Calculated properties

rearranged form of bare monoclinic HfO2(001), then modified (O replaced by S: 8.5 per nm²), recoil ejection of HfS from the surface, kick along the outward normal to the group HfS as a whole with ligands that it shared with its neighbours, which has 2 Hf-O, 3 Hf-S and 1 S-Hf bonds to the surface and whose Hf lies 1.38 Å below the highest atom, 1.06 nm² cell at 0 K | r2SCAN | mean Bader charge of the Hf bonded to it (before the kick) 2.38 e | mean Bader charge of the O bonded to it (before the kick) -1.33 e | mean Bader charge of the S bonded to it (before the kick) -1.10 e